First-principles data

Task: estimate the r2SCAN result for the (101) face of Pt2Si2Sm (P4/nmm).
Answer: surface energy per unit area 1.49 J/m²

Task: estimate the r2SCAN+rVV10 result for the (211) face of LiMgSb (F-43m).
Answer: surface energy per unit area 0.81 J/m²

Task: estimate the r2SCAN result for the (112) face of Pt2Si2Tm (I4/mmm).
Answer: surface energy per unit area 1.39 J/m²

Task: estimate the r2SCAN+rVV10 result for the (110) face of CdLiSb (F-43m).
Answer: surface energy per unit area 0.55 J/m²

Q: What does r2SCAN+rVV10 give for the (111) face of half-Heusler RhSbZr (remark: may be polar)?
A: The surface energy per unit area is 2.09 J/m².

Task: estimate the r2SCAN+rVV10 result for the (111) face of cubic LiSbZn (remark: may be polar).
Answer: surface energy per unit area 0.57 J/m²

Task: estimate the r2SCAN result for the (103) face of PtSiSm (I41md).
Answer: surface energy per unit area 1.51 J/m²

Task: estimate the r2SCAN result for the (502) face of CaPtSi (P213).
Answer: surface energy per unit area 1.29 J/m²

Q: What does r2SCAN give for the (201) face of LuPt2Si (Pnma)?
A: The surface energy per unit area is 1.58 J/m².